Calculated properties

crystal  symmetry  case  method  V/N [Å³ per atom]
tetragonal SrCuO₂  -  +0.75% uniaxial strain along [100]  PET-OMAD-S (machine-learned potential)  13
CdWN2  P63mc  -  BEEF-vdW  13
orthorhombic Pd₃Cu₂Ge  Cmmm  -  PET-MAD-S 1.6 (machine-learned potential)  14
orthorhombic V₃CrW₂  Amm2  -  WC  14